Task: estimate the r2SCAN+D3(BJ)-ATM result for a (1 0 0) slab of CuAg3 (space group P4/nmm) (7.1 Å thick film).
Answer: surface energy 1.39 J m⁻²

Q: What does PET-OMat-S (machine-learned potential) give for a (1 0 0) slab of GaInAuCa (space group C2/m) (5.2 Å thick film)?
A: The surface energy is 0.64 J m⁻².

Task: estimate the PBEsol result for iron-site tin in FeAsO4 (space group C2) (sublattice concentration 1/4) (remark: doubtful: the moment doesn't fit the electron count, so bands are partly filled on this k-mesh).
Answer: computed maximum gap around the Fermi energy 1.440 eV and computed energy of the lowest unoccupied state relative to the highest occupied state 0.000 eV

Task: estimate the PBEsol result for neutral antisite bismuth on the arsenic sublattice in BiPd5As (space group P4/mmm) (28-site supercell, all Δμ = 0 relative to the elemental phases).
Answer: formation energy E_f 1.55 eV

Q: What does BEEF-vdW give for a (1 0 0) slab of Tl2PdNaF6 (space group I4/mmm) (11.9 Å thick film) (remark: doubtful: it includes the strain energy of another functional's geometry)?
A: The surface energy is 0.36 J m⁻².

Q: What does r2SCAN+rVV10 give for neutral interstitial tellurium in ordered ScTe0.5Se0.5 (space group R-3m) (periodic cell with 28 atoms)?
A: The D(E) averaged from about 0.4 eV below to about 0.4 eV above EF is 0.576 states/eV per atom.

Task: estimate the r²SCAN result for the (100) surface of LaFeCN (space group P4/nmm) (9.0 Å film).
Answer: D(E) averaged from about 0.2 eV below to about 0.2 eV above EF 0.427 states/eV per atom

Q: What does r²SCAN give for a neutral Ca vacancy (12-fold site) in Ca3Pt2Ga9 (space group C2/m) (28-atom cell)?
A: The mean radial displacement of the defect's first coordination shell (positive outward) is -0.133 Å and the maximum host-atom displacement is 0.775 Å.

Q: What does PBEsol give for hafnium-site scandium (site 4 of 4) in ordered Hf0.875Ti0.125C (space group C2/m) (7.14% Sc substitution)?
A: The D(E) averaged from about 0.4 eV below to about 0.4 eV above EF is 0.168 states/eV per atom.

Task: estimate the rVV10 result for antimony-site tantalum (5-fold site) in stibnite Sb2S3 (space group Pnma) (sublattice concentration 1/16) (remark: doubtful: the moment doesn't fit the electron count, so bands are partly filled on this k-mesh).
Answer: total spin moment ms of the cell 0.672 Bohr magnetons and max. atomic spin moment ms 0.292 Bohr magnetons

Q: What does r2SCAN+rVV10 give for a neutral missing tellurium atom (site 1 of 6) in ScSb5Se3Te6 (space group P1) (periodic cell with 30 atoms)?
A: The computed maximum gap around the Fermi energy is 0.711 eV and the computed energy of the lowest unoccupied state relative to the highest occupied state is 0.711 eV.

Q: What does PBEsol give for ordered Ti5Al0.5Ga0.5 (space group C2/m) (remark: doubtful: it relaxed to a cell whose proportions differ from the given one's by over 8%)?
A: The formation energy from the elements is -0.19 eV per atom.

Task: estimate the LDA result for a sheet of GaBNP (space group C2/m) (1 layer).
Answer: electron affinity χ 4.33 eV

Task: estimate the LDA result for RhCu5 (space group C2/m).
Answer: computed energy gap 0.00 eV

Task: estimate the r²SCAN result for a neutral Al-on-Rh antisite (site 1 of 2) in Ti6Rh7Al16 (space group Fm-3m) (29-atom cell).
Answer: mean radial displacement of the defect's first coordination shell (positive outward) 0.090 Å and maximum host-atom displacement 0.090 Å

Q: What does WC give for selenium-site arsenic (next to 2 Pb and 4 Sn) in SnPbSe2 (space group P-1) (sublattice concentration 1/12) (remark: doubtful: it includes the strain energy of another functional's geometry)?
A: The substitutional energy is 1.12 eV.